Crystal, Space group, System, Method, Result
CuAg3Mo2Te8, F222, -, r2SCAN+rVV10, average nearest-neighbor distance around Ag (CN = 6) 2.832 angstrom
BaRu2O6 (11-20) surface, P-31m, d_slab = 10.6 Å, GGA-PBEsol, surface energy per unit area 0.68 J/m2